Calculated properties

compound, symmetry, case, method, remark, defect formation energy [eV]
TiV2Si6, #21, "neutral vanadium vacancy, 36-atom cell, from the pure elements", WC, doubtful: it includes the strain energy of another functional's geometry, 3.61